We ran r2SCAN ΔSCF on an In atom (with a share of the trapped electrons; neighbours O at 2.09, 2.13, 2.24 and 2.31 Å; nearest metal Ga at 2.95 Å; 2.21 Å from the defect) at an O vacancy holding one H (charge -1; as H on metal; the missing O was bonded to 4 In; nearest metals In at 2.1 Å, In at 2.2 Å, In at 2.3 Å, In at 2.4 Å and Ga at 2.7 Å) in amorphous oxide of In and Ga in the atomic ratio 2:1 (remark: not checked against measurements; a learned potential made the glass; it may ionize in a larger cell; metals trap two of the electrons, and in HSE06 such forms are almost never as stable as charge +1; without the cell's charged background, about 0.2 eV higher per unit of positive charge) and found that its In 3d XPS binding energy shift vs. the mean over In atoms in the defect-free film is -0.73 eV.